DFT results

Q: What does DFT-r2SCAN give for hexagonal CrH?
A: The orientation-averaged Poisson's ratio is 0.0930.